Simulation summary

a-In–Ga–Zn–O with cation ratio In:Ga:Zn = 1:3:6, Zn atom (bonded to 4 O; 3.85 Å from the defect) at interstitial H (charge +1; as a hydroxyl; nearest metals Zn at 2.5 Å, Zn at 2.5 Å, Zn at 2.6 Å, Ga at 3.1 Å and In at 3.6 Å); HSE06 on r2SCAN geometries (remark: such values missed their lab check; a learned potential made the glass; includes a lasting rearrangement of the glass); quadrupole coupling C_Q of ⁶⁷Zn: 22.1 MHz
hydroxyl-terminated hexagonal La2O3(0001) with a surface OH density of 10.0 nm⁻², surface O atom (bonded to H and 2 La; accepting an H bond from O; 0.2 Å above the adsorbate-free surface's top heavy atom) beside intact adsorbed MeOH, coverage 0.83 × 10¹⁴ cm⁻²; HSE06 ΔSCF on r2SCAN+rVV10 geometries (remark: its lab check passed, but had no case like this; one of several forms of this termination; the surface is metastable, as it has a lower form; the substrate's O line converged slowly; a bond of the surface opens; a little less sure, as it converged slowly); core-level O 1s binding-energy shift (relative to the substrate's own line): 2.85 eV
SiH3N(CH3)2(ads) on (Ni,Si)-terminated NiSi(111) with N(CH3)2(ads) already present at 3.5 nm⁻², surface cell area 1.16 nm²; r2SCAN+rVV10//rev-vdW-DF2 (remark: a rough estimate, and no saddle; the path's top lies elsewhere); energy to press the molecule through the layer, relative to the gas: 0.33 eV
zinc-blende CdTe [F-43m], Bi on Te's site; r2SCAN+rVV10 (remark: this charge state isn't settled); Bader charge of the Bi atom (defect charge +1): -0.16 e
HfO2 [Pca21], Al on Hf's site next to interstitial H, charge -1, spin 1/2, about C1 symmetry, nucleus: Al with 6 O at 1.87 to 2.04 Å, part of the defect, 3.9 Å from the atom with the most spin; PBEsol on HSE06 geometries (remark: this charge is never the stable one; the electron may be partly the host's own); quadrupole coupling eQVzz/h of ²⁷Al: 2.92 MHz; net spin on the atom (in its Voronoi cell): 0.001 electrons
a-SiCN:H (21 at.% H, Si46N32C26H28), reaction Si-H + H2 → Si-H + H2 of one molecule with one Si-H bond, one site selected for low TS energy, d(Si–H) = 1.47 Å, attacked Si with 1 H, 2 N and 1 C neighbors, leaving H with 1 Si; r2SCAN on r2SCAN+rVV10 geometries (remark: the same calculation in r2SCAN+rVV10 missed its lab check on reaction energies; the glass is a bond-switching model; this glass's gap and easiest reactions may be those of defects; an exchange, so it measures only a rearrangement of the glass); reaction energy (from the free gas and the empty glass, with the by-product removed to the gas, negative if favourable): 0.00 eV
non-crystalline Ga-Zn oxide of metal composition Ga:Zn = 1:5, H atom (neighbours Zn at 1.54 Å (which has 3 O), Zn at 2.02 Å (4 O); nearest O at 2.48 and 2.58 Å) at interstitial H (charge -1; as H on metal; nearest metals Zn at 1.5 Å, Zn at 2.0 Å, Zn at 2.7 Å, Zn at 2.8 Å and Zn at 3.0 Å); r2SCAN (remark: such values missed their lab check, which had only other elements; a learned potential made the glass; usually not the lowest form at this charge); quadrupole coupling C_Q of ²H: 0.081 MHz; field-gradient asymmetry η: 0.01
adsorbate-free Ir(111) surface, ordered monolayer of the phosphonic acid C12H24F3O3P (R-PO(OH)2 → RPO3H* + ½ H2, R = 12,12,12-trifluorododecyl), 3.93 × 10¹⁴ molecules/cm², 1 per cell; rev-vdW-DF2 (remark: this kind of calculation missed its lab check; such tilts were far too large); tilt of the tails from the surface normal: 46 degrees
a-In–Ga–Zn–O with cation ratio In:Ga:Zn = 3:1:2, O atom (neighbours Zn at 1.98 Å (which has 4 O), Zn at 2.04 Å (4 O), In at 2.18 Å (5 O), In at 2.26 Å (5 O); 2.41 Å from the defect) at an O vacancy (charge +2; the missing O was bonded to 2 In and 1 Zn; nearest metals Zn at 2.2 Å, In at 2.6 Å, In at 2.6 Å, Zn at 2.9 Å and In at 3.1 Å), spectrum broadened by 1 eV, photon energies calibrated using the experimental ZnO peak; r2SCAN with a full core hole (remark: such values missed their lab check; a learned potential made the glass); onset of the O K-edge absorption (where the cross-section reaches 0.25 Mb): 531.93 eV; centroid of the O K-edge absorption (over 528 to 548 eV): 538.20 eV; peak energy of the O K-edge absorption (1st of 2 peaks): 534.8 eV; peak energy of the O K-edge absorption (2nd of 2 peaks): 546.9 eV
bare ruthenium (0001) substrate, band of the symmetric C-H stretch of CH3 bonded to three Ru (2 modes per cell) at the reacting site before the step AlMe2* → AlMe* + Me* (earlier: AlMe3 monomer dissociates at its bond to Me), cell area 1.0 nm²; r2SCAN+rVV10 (remark: one Me had left the Al atom beforehand, which the equation doesn't show; other bonds also changed, which the equation doesn't show); mean length of the stretching bonds: 1.117 Å; Cartesian force constant between the bond's two atoms (along the bond): 24.5 eV/Å²
c-Si (Fd-3m) at a substitutional Ti doping level of 7.7×10²⁰ cm⁻³ (atomic fraction 1.56%), periodic neutral impurities, r2SCAN lattice of the undoped host, spin-orbit coupling neglected; TASK on r2SCAN geometries (remark: not checked against measurements); shift on doping of the lowest level into which the conduction band edge splits: -0.130 eV; spectral weight of the lowest level into which the conduction band edge splits: 57 %; shift on doping of the second-lowest level into which the conduction band edge splits: 0.167 eV; spectral weight of the second-lowest level into which the conduction band edge splits: 18 %; shift on doping of the third-lowest level into which the conduction band edge splits: 0.343 eV; spectral weight of the third-lowest level into which the conduction band edge splits: 13 %
OH-terminated amorphous InGaZnO4 (6.9 OH nm⁻²), band of the bend of OH bonded to Al and Zn (mixed with the bend of OH bonded to two Zn; the higher in wavenumber of 2 such; one mode per cell) at the reacting site after the step O-AlCl2* + H2O → O-AlCl(OH)* + HCl (earlier: AlCl3 monomer binds at O-H and loses Cl as HCl), cell area 1.2 nm²; rev-vdW-DF2 (remark: not checked against measurements; one small patch, and a learned potential made the glass; the product may have lower forms); infrared intensity (per cell, field normal to the surface): 27 km/mol
hydroxylated anatase TiO2(001), with 4.7 terminal OH per nm², surface Ti atom (bonded to 5 O, and to Cl of the adsorbate; 1.6 Å below the adsorbate-free surface's top heavy atom) beside intact adsorbed MoO2Cl2, coverage 0.78 per nm²; PBEsol ΔSCF on r2SCAN+rVV10 geometries (remark: its lab check passed, but had no case like this; the real surface's full reconstruction is left out; less sure for a transition metal in a compound); core-level Ti 2p3/2 binding-energy shift (relative to the substrate's own line): -0.06 eV
slab model of the monoclinic HfO2 (-111) surface (P21/c, free-standing, 6 cation layers), 2 H2O adsorbed on each face and 2 Y for Hf with 1 V_O, all per 44 Å² cell, dopants in the subsurface (second) cation layer; r2SCAN on r2SCAN+rVV10 geometries (remark: not checked against measurements); solution energy (taking up bixbyite Y2O3 and giving off monoclinic HfO2): 0.615 eV per Y
a shorted capacitor of polar (Pca21) Hf0.5Zr0.5O2 (001) between Ta-ended TaN(111) electrodes, 8 cation planes thick, ordered alloy, rock-salt TaN strained to fit the film, abrupt single-domain model, polarization counted from cubic fluorite, with 1/2 O added for each outermost cation at its top interface, polarized away from the top interface, at the interface that the polarization points away from; r2SCAN+rVV10 (remark: not checked against measurements; an electrode reconstructed); areal density of contacts from the film's Hf to the electrode's Ta: 11.4 per nm²; shortest length of contacts from the film's Hf to the electrode's Ta: 3.13 Å; mean length of contacts from the film's Hf to the electrode's Ta: 3.45 Å
the aqueous cleavage of the Zn-Te bond of Zn(OH)(H2O)2-TeH (a cluster model of ZnTe) by acid hydrolysis with H3O⁺, 3 further explicit waters, etchant at 1 mol/L, hydrolysis; LC-ωPBE-D3(BJ)/SMD//B3LYP-D4 (remark: this method missed its lab check; includes the metal's uptake of water; the metal may hold too few waters); Gibbs energy of the reactant complex relative to the separated reactants (25 °C): -32.5 kJ/mol; Gibbs energy of the transition state relative to the separated reactants (Zn-Te breaks, 25 °C): 11.3 kJ/mol; Gibbs energy of the product complex relative to the separated reactants (25 °C): -8.9 kJ/mol